Simulation summary

## Ba2MgThS5 [Cmc21]
r2SCAN+rVV10 results
field gradient Vzz (Mg): 1.80 ×10²¹ V/m²
field gradient's asymmetry (Mg): 0.28
quadrupole coupling size (Mg): 8.66 MHz
highest NQR line (Mg): 2.56 MHz
field gradient Vzz (Th): 16.3 ×10²¹ V/m²
field gradient's asymmetry (Th): 0.68

## Ca2AgGaF8 [Cmmm, No. 65]
r2SCAN results
field gradient Vzz (Ag): 12.3 ×10²¹ V/m²
field gradient's asymmetry (Ag): 0.97
field gradient Vzz (Ca): 2.42 ×10²¹ V/m²
field gradient's asymmetry (Ca): 0.68
quadrupole coupling size (Ca): 2.39 MHz
highest NQR line (Ca): 0.486 MHz

## Y3Ir8Zn [R3m]
r2SCAN results
field gradient Vzz (Zn): -1.90 ×10²¹ V/m²
field gradient's asymmetry (Zn): 0.00
quadrupole coupling size (Zn): 5.61 MHz
highest NQR line (Zn): 1.68 MHz

## Fr3Co2F7 [I4/mmm, No. 139]
r2SCAN+U results
field gradient Vzz (Co): 8.50 ×10²¹ V/m²
field gradient's asymmetry (Co): 0.23
quadrupole coupling size (Co): 86.3 MHz
highest NQR line (Co): 18.4 MHz

## Ag4(SeO4)I2 [Pna2_1, No. 33]
r2SCAN results
field gradient Vzz (Se): 3.19 ×10²¹ V/m²
field gradient's asymmetry (Se): 0.34

## C14H12CaN2O10 [P-1]
r2SCAN+rVV10 results
field gradient Vzz (Ca): -1.18 ×10²¹ V/m²
field gradient's asymmetry (Ca): 0.20
quadrupole coupling size (Ca): 1.17 MHz
highest NQR line (Ca): 0.249 MHz

## Fe2CoPdPt4 [P4mm, No. 99]
r2SCAN results
field gradient Vzz (Co): -5.99 ×10²¹ V/m²
field gradient's asymmetry (Co): 0.00
quadrupole coupling size (Co): 60.8 MHz
highest NQR line (Co): 13.0 MHz
field gradient Vzz (Pd): -0.51 ×10²¹ V/m²
field gradient's asymmetry (Pd): 0.00

## YNb2Ga2 [I4/mmm, No. 139]
r2SCAN results
field gradient Vzz (Y): -1.46 ×10²¹ V/m²
field gradient's asymmetry (Y): 0.00
field gradient Vzz (Nb): -3.60 ×10²¹ V/m²
field gradient's asymmetry (Nb): 0.00
quadrupole coupling size (Nb): 27.9 MHz
highest NQR line (Nb): 4.64 MHz

## Zr2FeCo3 [P6_3/mmc, No. 194]
r2SCAN results
field gradient Vzz (Co): 2.48 ×10²¹ V/m²
field gradient's asymmetry (Co): 0.91
quadrupole coupling size (Co): 25.2 MHz
highest NQR line (Co): 4.92 MHz

## Na6OCl4 [R-3c]
r2SCAN results
field gradient Vzz (Na): -2.06 ×10²¹ V/m²
field gradient's asymmetry (Na): 0.39
quadrupole coupling size (Na): 5.18 MHz
highest NQR line (Na): 2.66 MHz
field gradient Vzz (O): -1.77 ×10²¹ V/m²
field gradient's asymmetry (O): 0.00

## infinite-layer LaNiO2
r2SCAN+U results
field gradient Vzz (La): -1.05 ×10²¹ V/m²
field gradient's asymmetry (La): 0.00
quadrupole coupling size (La): 5.24 MHz
highest NQR line (La): 1.12 MHz
field gradient Vzz (O): 4.07 ×10²¹ V/m²
field gradient's asymmetry (O): 0.36

## YSc4Cu5 [P4/mmm, No. 123]
r2SCAN results
field gradient Vzz (Y): -5.41 ×10²¹ V/m²
field gradient's asymmetry (Y): 0.00

## Sc2GaAl2 [P4/mbm]
r2SCAN results
field gradient Vzz (Sc): -3.56 ×10²¹ V/m²
field gradient's asymmetry (Sc): 0.37
quadrupole coupling size (Sc): 18.9 MHz
highest NQR line (Sc): 4.00 MHz
field gradient Vzz (Ga): 0.51 ×10²¹ V/m²
field gradient's asymmetry (Ga): 0.00

## SrMg2 [Fd-3m, No. 227]
r2SCAN results
field gradient Vzz (Sr): 0.00 ×10²¹ V/m²
field gradient Vzz (Mg): 0.01 ×10²¹ V/m²

## La2FeC2 [C2/m]
r2SCAN results
field gradient Vzz (Fe): -8.68 ×10²¹ V/m²
field gradient's asymmetry (Fe): 0.91

## KU(PO4)2 [R-3, No. 148]
r2SCAN+U results
field gradient Vzz (K): 2.62 ×10²¹ V/m²
field gradient's asymmetry (K): 0.00
quadrupole coupling size (K): 3.82 MHz
highest NQR line (K): 1.91 MHz
field gradient Vzz (P): -5.41 ×10²¹ V/m²
field gradient's asymmetry (P): 0.00

## BaYPt2Ga2 [P-3m1, No. 164]
r2SCAN results
field gradient Vzz (Ga): 14.5 ×10²¹ V/m²
field gradient's asymmetry (Ga): 0.00
quadrupole coupling size (Ga): 60.2 MHz
highest NQR line (Ga): 30.1 MHz

## CaAg3Ge2 [Immm, No. 71]
r2SCAN results
field gradient Vzz (Ca): -0.97 ×10²¹ V/m²
field gradient's asymmetry (Ca): 0.60
quadrupole coupling size (Ca): 0.953 MHz
highest NQR line (Ca): 0.196 MHz

## ScFe2RuC [P4/mmm, No. 123]
r2SCAN results
field gradient Vzz (Ru): -10.6 ×10²¹ V/m²
field gradient's asymmetry (Ru): 0.00
quadrupole coupling size (Ru): 118 MHz
highest NQR line (Ru): 35.4 MHz
field gradient Vzz (C): -0.40 ×10²¹ V/m²
field gradient's asymmetry (C): 0.00

## RhSn3 [Cmce, No. 64]
r2SCAN results
field gradient Vzz (Rh): -1.55 ×10²¹ V/m²
field gradient's asymmetry (Rh): 0.62

## Ba2CaMgAl2F14 [C2/c, No. 15]
r2SCAN results
field gradient Vzz (Al): -0.85 ×10²¹ V/m²
field gradient's asymmetry (Al): 0.42
quadrupole coupling size (Al): 3.01 MHz
highest NQR line (Al): 0.875 MHz

## KBeGaCl4 [P2_1/m, No. 11]
r2SCAN+rVV10 results
field gradient Vzz (K): -1.26 ×10²¹ V/m²
field gradient's asymmetry (K): 0.42
quadrupole coupling size (K): 1.84 MHz
highest NQR line (K): 0.948 MHz
field gradient Vzz (Be): 0.065 ×10²¹ V/m²
field gradient's asymmetry (Be): 0.85

## BaRh2Si [Pmmn, No. 59]
r2SCAN results
field gradient Vzz (Si): 1.50 ×10²¹ V/m²
field gradient's asymmetry (Si): 0.76

## Sr2CeTa2N6 [I4/mmm]
r2SCAN results
field gradient Vzz (Sr): -0.59 ×10²¹ V/m²
field gradient's asymmetry (Sr): 0.00
quadrupole coupling size (Sr): 4.32 MHz
highest NQR line (Sr): 0.720 MHz
field gradient Vzz (Ce): -0.88 ×10²¹ V/m²
field gradient's asymmetry (Ce): 0.00

## MoPt [Pmma]
r2SCAN results
field gradient Vzz (Mo): -5.30 ×10²¹ V/m²
field gradient's asymmetry (Mo): 0.19
quadrupole coupling size (Mo): 2.82 MHz
highest NQR line (Mo): 0.840 MHz

## U2ClF6 [C2/m, No. 12]
r2SCAN+U results
field gradient Vzz (Cl): 9.42 ×10²¹ V/m²
field gradient's asymmetry (Cl): 0.44
quadrupole coupling size (Cl): 18.6 MHz
highest NQR line (Cl): 9.60 MHz

## KAuAt4O12 [C2, No. 5]
r2SCAN results
field gradient Vzz (K): -2.65 ×10²¹ V/m²
field gradient's asymmetry (K): 0.20
quadrupole coupling size (K): 3.87 MHz
highest NQR line (K): 1.95 MHz

## beta-KBiSe2
r2SCAN+rVV10 results
field gradient Vzz (K): -1.25 ×10²¹ V/m²
field gradient's asymmetry (K): 0.00
quadrupole coupling size (K): 1.83 MHz
highest NQR line (K): 0.913 MHz
field gradient Vzz (Bi): 1.57 ×10²¹ V/m²
field gradient's asymmetry (Bi): 0.00

## Ti2Ta3Si4 [P21/c]
r2SCAN results
field gradient Vzz (Ti): 1.81 ×10²¹ V/m²
field gradient's asymmetry (Ti): 0.26
quadrupole coupling size (Ti): 10.8 MHz
highest NQR line (Ti): 2.31 MHz

## LiBaAlAs2 [C2/m, No. 12]
r2SCAN results
field gradient Vzz (Li): 0.04 ×10²¹ V/m²
field gradient's asymmetry (Li): 0.00
quadrupole coupling size (Li): 0.038 MHz
highest NQR line (Li): 0.019 MHz
field gradient Vzz (Ba): -6.22 ×10²¹ V/m²
field gradient's asymmetry (Ba): 0.93

## PbCo(SeO3)2 [Pna21]
r2SCAN+U results
field gradient Vzz (Pb): 6.49 ×10²¹ V/m²
field gradient's asymmetry (Pb): 0.46
field gradient Vzz (Co): 8.32 ×10²¹ V/m²
field gradient's asymmetry (Co): 0.87
quadrupole coupling size (Co): 84.5 MHz
highest NQR line (Co): 16.6 MHz

## FeTaNbO6 [P4_2nm, No. 102]
r2SCAN+U results
field gradient Vzz (Nb): 2.37 ×10²¹ V/m²
field gradient's asymmetry (Nb): 0.61
quadrupole coupling size (Nb): 18.3 MHz
highest NQR line (Nb): 2.95 MHz